{"compound": "Mg₄Ag₃F₁₂", "space_group": "Im3̄", "system": "(110) surface", "method": "r²SCAN", "γ_surf [J/m^2]": 0.64}
{"compound": "SrPd2In", "space_group": "P63/mmc", "method": "r²SCAN", "calculated band-gap energy [eV]": 0.00}